We ran r2SCAN+rVV10 on KCeTeBr₂ (Cmcm, orthorhombic) and found that its field gradient Vzz (K) is -0.86 ×10²¹ V/m², its field gradient's asymmetry (K) is 0.05, its quadrupole coupling size (K) is 1.26 MHz, its highest NQR line (K) is 0.629 MHz, its field gradient Vzz (Te) is -12.8 ×10²¹ V/m² and its field gradient's asymmetry (Te) is 0.13.
We ran r2SCAN+rVV10 on C₁₁H₁₅Cl₂N₂O₃Re (P2₁, monoclinic) and found that its field gradient Vzz (Re) is 20.2 ×10²¹ V/m², its field gradient's asymmetry (Re) is 0.22, its quadrupole coupling size (Re) is 945 MHz and its highest NQR line (Re) is 281 MHz.
When KCu₄As₂ (R-3m, rhombohedral) is calculated with r2SCAN meta-GGA, the field gradient Vzz (K) is -1.67 ×10²¹ V/m², the field gradient's asymmetry (K) is 0.00, the quadrupole coupling size (K) is 2.44 MHz, the highest NQR line (K) is 1.22 MHz, the field gradient Vzz (As) is -5.28 ×10²¹ V/m² and the field gradient's asymmetry (As) is 0.00.
When Hf₃Mn₂In (P4/mmm, tetragonal) is calculated with r2SCAN meta-GGA, the field gradient Vzz (Mn) is 3.05 ×10²¹ V/m², the field gradient's asymmetry (Mn) is 0.00, the quadrupole coupling size (Mn) is 24.3 MHz, the highest NQR line (Mn) is 7.29 MHz, the field gradient Vzz (In) is -1.77 ×10²¹ V/m² and the field gradient's asymmetry (In) is 0.00.
When CsAgMnCl₄ (P2₁/m, monoclinic) is calculated with r2SCAN+U+rVV10, the field gradient Vzz (Mn) is 2.81 ×10²¹ V/m², the field gradient's asymmetry (Mn) is 0.60, the quadrupole coupling size (Mn) is 22.4 MHz and the highest NQR line (Mn) is 6.34 MHz.
We ran r2SCAN meta-GGA on AgSb₂O₆ (C2/m, monoclinic) and found that its field gradient Vzz (Ag) is 16.3 ×10²¹ V/m², its field gradient's asymmetry (Ag) is 0.02, its field gradient Vzz (Sb) is 6.62 ×10²¹ V/m², its field gradient's asymmetry (Sb) is 0.89, its quadrupole coupling size (Sb) is 86.9 MHz and its highest NQR line (Sb) is 23.4 MHz.
When La₂MgPd₄As₃ (P-4m2, tetragonal) is calculated with r2SCAN meta-GGA, the field gradient Vzz (La) is -5.98 ×10²¹ V/m², the field gradient's asymmetry (La) is 0.99, the quadrupole coupling size (La) is 29.8 MHz, the highest NQR line (La) is 5.71 MHz, the field gradient Vzz (Mg) is -0.25 ×10²¹ V/m² and the field gradient's asymmetry (Mg) is 0.00.
We ran r2SCAN meta-GGA on antiperovskite SrPt₃P and found that its field gradient Vzz (Sr) is 1.03 ×10²¹ V/m², its field gradient's asymmetry (Sr) is 0.00, its quadrupole coupling size (Sr) is 7.62 MHz, its highest NQR line (Sr) is 1.27 MHz, its field gradient Vzz (P) is -0.81 ×10²¹ V/m² and its field gradient's asymmetry (P) is 0.00.